## Al4C2Ge in R3m, at 9 GPa
PBE results
remark: doubtful: the k-mesh, or the interpolation on it, may be too coarse
density of states at the Fermi level: 0.353 states/eV per atom

## ZrHfCu2 in Pmma, on the lattice of ZrTiCu2
PBEsol results
density of states at the Fermi level: 0.847 states/eV per atom

## PdPtGe2 in P4mm, started as Pmm2
PBEsol results
density of states at the Fermi level: 0.157 states/eV per atom
average electron speed at the Fermi level: 9.626 10⁵ m/s
ΔE (vs. P4mm phase): 0.00 meV per atom

## MnFeBr4, sheet, +2% uniaxial strain in its plane, at right angles to a shortest lattice vector
PBEsol results
density of states at the Fermi level: 0.874 states/eV per atom
spin polarisation in the vicinity of the Fermi level: -100 %
highest spin moment of any atom: 4.348 μB
strain energy: 1.584 meV per atom
uniaxial stress as force per unit width (positive for tension): 0.631 N/m

## IrPd3 in P-6m2, at 6 GPa
SCAN results
density of states at the Fermi level: 1.621 states/eV per atom

## TiVSi2 in Cmmm
LAK results
density of states at the Fermi level: 0.582 states/eV per atom
average electron speed at the Fermi level: 3.880 10⁵ m/s

## B2NSb in P3m1, +2% biaxial strain in the (0001) plane
r2SCAN results
density of states at the Fermi level: 0.202 states/eV per atom

## cubic ZrC
r2SCAN results
density of states at the Fermi level: 0.134 states/eV per atom

## NbSSe in R3m, on the lattice of MoSSe
PBE results
density of states at the Fermi level: 0.902 states/eV per atom
average electron speed at the Fermi level: 2.549 10⁵ m/s

## 1T-NbTe2 in P-3m1
LDA results
density of states at the Fermi level: 0.639 states/eV per atom
average electron speed at the Fermi level: 4.697 10⁵ m/s

## bcc Fe
LDA results
density of states at the Fermi level: 1.024 states/eV per atom
average electron speed at the Fermi level: 4.268 10⁵ m/s
spin polarisation in the vicinity of the Fermi level: 32.78 %
highest spin moment of any atom: 1.918 μB
experiment: ordered moment 2.22 μB (bcc, for Fe, polarised neutron diffraction)

## Mn3InN in Pm-3m
AM05 results
remark: doubtful
density of states at the Fermi level: 0.907 states/eV per atom

## AuPd2 in P-3m1
PBEsol results
density of states at the Fermi level: 1.537 states/eV per atom
average electron speed at the Fermi level: 2.836 10⁵ m/s

## HfMoP2 in Imm2
PBE results
density of states at the Fermi level: 0.151 states/eV per atom
average electron speed at the Fermi level: 3.071 10⁵ m/s

## Ti2SiGe in Pmmm, at 20 GPa
PBEsol results
density of states at the Fermi level: 0.482 states/eV per atom

## LiGa2 in P6/mmm
WC results
density of states at the Fermi level: 0.338 states/eV per atom